Simulation summary

With r2SCAN+rVV10, we obtain for TaCl5 adsorbed on α-cristobalite SiO2(101) with 4.9 F per nm² (coverage 0.61 per nm², intact) (remark: not checked against measurements) an adsorption energy (negative if bound) of -0.58 eV.

Calculations on a phosphorus–vacancy defect pair (PSi–VSi) in zinc blende SiGe (an ordered alloy, net spin 0 μB at charge +1 and 1 μB at charge 0) with HISS (remark: the same atoms are lower as another defect; the spin is unsure) yield a mass-weighted displacement ΔQ between the charge states (+1/0) of 4.73 amu^½ Å and a largest displacement of an atom between the charge states (+1/0) of 0.29 Å.

Calculations on the bound vacancy–carbon pair in Os (osmium) in P63/mmc, hexagonal with r²SCAN (remark: not checked against measurements) yield a log10 of the vacancies per host atom needed to trap half of the C (100 °C) of -25.9, a log10 of the vacancies per host atom needed to trap half of the C (400 °C) of -14.8 and a log10 of the vacancies per host atom needed to trap half of the C (800 °C) of -9.6.

With HSE06, we obtain for a beryllium–vacancy defect pair (BeAl–VAl) in wurtzite aluminum nitride in P63mc, hexagonal (charge -1, spin 3/2, about Cs symmetry, nucleus: Be with 4 N at 1.76 to 1.83 Å, part of the defect, 1.76 Å from the atom with the most spin) (remark: a state with opposed spins is lower; the ground state is unsure) an isotropic ⁹Be hyperfine coupling a of 1.40 MHz, an axial ⁹Be hyperfine coupling b (A∥ = a + 2b) of -0.34 MHz, a quadrupole coupling eQVzz/h of ⁹Be of -0.15 MHz, a net spin on the atom (in its Voronoi cell) of -0.006 electrons, a net s spin on the atom (in its PAW sphere) of -0.003 electrons and a net p spin on the atom (in its PAW sphere) of -0.007 electrons.

Calculations on an O atom (bonded to 1 In and 2 Ga; 2.51 Å from the defect) at interstitial H (charge +1; as a hydroxyl; nearest metals Ga at 2.5 Å, In at 2.6 Å, Ga at 2.6 Å, Ga at 2.7 Å and In at 2.8 Å) in a-In-Ga-O (cation ratio In:Ga = 1:1) with r²SCAN (remark: such values missed their lab check; a learned potential made the glass; includes a lasting rearrangement of the glass) yield a quadrupole coupling C_Q of ¹⁷O of 4.42 MHz and a field-gradient asymmetry η of 0.68.

With r²SCAN, we obtain for a nitrogen–nitrogen defect pair (NO–NO) in baddeleyite (zirconia) (in its lowest form at each charge) (remark: the spin is unsure; the supercell may bias an open shell's anisotropy; not checked against measurements) a slope of the formation energy with tensile biaxial strain in the (001) plane (charge +2, Fermi level at the valence band top) of -37 meV/% and a slope of the formation energy with tensile strain under uniaxial stress along [100] (charge +2, Fermi level at the valence band top) of 7 meV/%.

Calculations on the surface step Ti(CH3)Cl3* + H* → Ti(CH3)Cl2* + HCl* on the Si-terminated (111) surface of C54 TiSi2 with 17.6 pre-adsorbed H per nm² (1.36 nm² cell) with harmonic transition-state theory on r2SCAN+rVV10//rev-vdW-DF2 (remark: the same calculation in rev-vdW-DF2 missed its lab check on clean surfaces' barriers; the surface itself rearranges; the layer rearranges into a higher form than its reference, and a lower one may exist; it may split as it lands; the layer has a lower arrangement that the search missed; the barrier may be far too high, as the path may not begin at the reactant's lowest pose; the search may have missed a lower arrangement of the layer; may include a further rebuilding of the surface; may be too fast, as any rise to the separated fragments isn't counted) yield a log10 of the forward rate constant in s⁻¹ (200 °C, per site at unit coverages) of -19.7, a log10 of the forward rate constant in s⁻¹ (300 °C, per site at unit coverages) of -13.7 and a log10 of the forward rate constant in s⁻¹ (400 °C, per site at unit coverages) of -9.5.

Calculations on In on the P sublattice near the interface of an In0.5Ga0.5As film pseudomorphic to InP(001) (2.1 Å into the InP from interface 1, at a site bonded to 4 In) with HSE06 (remark: one site in one model) yield a net spin moment (charge state -1) of 1 μB, a length of the In atom's shortest bond, to In (charge state -1) of 2.666 Å, an intrinsic atomic orbital (IAO) charge of the In atom (charge state -1) of -0.31 e and a largest Hirshfeld spin of one atom, on In (charge state -1) of 0.25 μB.

With LAK on r2SCAN geometries, we obtain for Zn2SnO4 (P4122) with Ge on 25% of the Sn sites (3.1×10²¹ cm⁻³) (periodic array of neutral dopants, at the undoped r2SCAN lattice, no spin-orbit coupling) (remark: not checked against measurements) a shift on doping of the lowest level into which the valence band edge splits of -0.021 eV, a spectral weight of the lowest level into which the valence band edge splits of 22 %, a shift on doping of the second-lowest level into which the valence band edge splits of 0.030 eV, a spectral weight of the second-lowest level into which the valence band edge splits of 51 %, a shift on doping of the third-lowest level into which the valence band edge splits of 0.088 eV and a spectral weight of the third-lowest level into which the valence band edge splits of 24 %.

Calculations on a gallium–lanthanum defect pair (GaAl–LaAl) in corundum (alumina) (charge +1, spin 1/2, about C1 symmetry, nucleus: Al with 6 O at 1.85 to 1.98 Å, 1.87 Å from the atom with the most spin) with DD-PBE0 on HSE06 geometries (remark: the isotropic part lacks core polarization) yield an isotropic ²⁷Al hyperfine coupling a of -14.8 MHz and an axial ²⁷Al hyperfine coupling b (A∥ = a + 2b) of 0.82 MHz.

With TASK on r2SCAN geometries, we obtain for 1.56 at.% Zn-substituted Si (Fd-3m, impurity density 7.7×10²⁰ cm⁻³) (periodic array of neutral dopants, at the undoped r2SCAN lattice, no spin-orbit coupling) (remark: not checked against measurements) a shift on doping of the lowest level into which the valence band edge splits of -0.598 eV, a spectral weight of the lowest level into which the valence band edge splits of 21 %, a shift on doping of the second-lowest level into which the valence band edge splits of 0.335 eV and a spectral weight of the second-lowest level into which the valence band edge splits of 77 %.

With DD-r2SCAN, we obtain for vanadium incorporated on the silicon sublattice next to the hydrogen interstitial in 4H-silicon carbide in P63mc, hexagonal (on the quasi-cubic site of Si, net spin 0 μB at charge +2 and 1 μB at charge +1) a mass-weighted displacement ΔQ between the charge states (+2/+1) of 1.38 amu^½ Å and a largest displacement of an atom between the charge states (+2/+1) of 0.28 Å.